r2SCAN+SOC gives CaPt₂GeSi (100) in P4/nmm (6.4 Å thick film) a DOS within ~0.2 eV of EF of 0.524 states/eV per atom.

DFT-HSE06 gives La₃CSb (101̄0) in P6₃/mmc (12.1 Å thick film) a DOS within ~0.2 eV of EF of 0.892 states/eV per atom.

DFT-r2SCAN predicts that the (11-20) surface of Mg4IrPtAl2 in P-6m2 (8.6 Å film) has a DOS within ~0.2 eV of EF of 0.543 states/eV per atom.

DFT-PBEsol gives a (100)-oriented film of MnAu₃ (~8 Å thick, outermost Au replaced by Pd) a DOS within ~0.2 eV of EF of 0.360 states/eV per atom, a spin polarization near EF of -0.27 % and a maximum site-projected spin moment of 4.272 μB.